{"formula": "Th2Si(P2O7)3", "sg": "P-1", "xc": "PBEsol", "density [g/cm³]": 3.90}
{"formula": "CeZr2O6", "sg": "Pca21", "xc": "PBEsol", "energy of formation [eV per atom]": -3.5}